Sb(C₆H₄O₇)(H₂O)₂⁻ (aq), roughly square pyramidal, singlet, ligand bound by 1 alcohol O and 2 carboxyl O; ligand, in any protonation state: citrate by B3LYP-D4/C-PCM with 12 explicit outer waters => mean Sb–O(alcohol) bond length 2.010 Å, mean coordination bond length ⟨Sb–O(carboxyl)⟩ 2.219 Å, average Sb–Ow bond distance 2.367 Å, hydrogen-bond number NHB (donor: solute, acceptor: outer waters) 3, number of H-bonds accepted from outer-shell waters 5